DFT results

Within r²SCAN, AgMg2AlTe4 (I-42m) is found to have a net moment of 0.00 μB per atom.
Within r²SCAN, Sc₃AsS₂ (C2/m) is found to have a net moment of 0.00 μB per atom.
Within r²SCAN+rVV10, CuRhBa₂ (P6₃/mmc) is found to have a net moment of 0.00 μB per atom.
KO3 (I4/mcm) was studied in r²SCAN+U, where its net moment equals 0.00 μB per atom.
Within r²SCAN, Nb₂Ti₃Ge₃ (P6₃/mcm) is found to have a net moment of 0.00 μB per atom.
Within r²SCAN, Ba3Ag3In (Cmcm) is found to have a net moment of 0.00 μB per atom.
Within HSE, cubic double perovskite AlSr₂SbO₆ is found to have a net moment of 0.00 μB per atom.
HfPdAu2 (Pmmn) was studied in r²SCAN, where its net moment equals 0.00 μB per atom.
Bi₂FeZr₆ (P6̄2m) was studied in r²SCAN, where its net moment equals 0.00 μB per atom.
AuRbS₃ (C2/c) was studied in r²SCAN+rVV10, where its net moment equals 0.00 μB per atom.
Within HSE, SrGaTaO5 (C2/c) is found to have a net moment of 0.00 μB per atom.
Within r²SCAN, ZnKPO₄ (Pna2₁) is found to have a net moment of 0.00 μB per atom.